DFT results

[r2SCAN+U] CaYMoO4 (space group Imma): atomic volume = 14.6 Å³/atom
[r2SCAN+U] orthorhombic perovskite CaVO3: atomic volume = 10.8 Å³/atom
[r2SCAN+rVV10] Ba4NI2Cl3 (space group C2): atomic volume = 36.7 Å³/atom
[r2SCAN+rVV10] CoCrO3 (space group R3c): atomic volume = 9.0 Å³/atom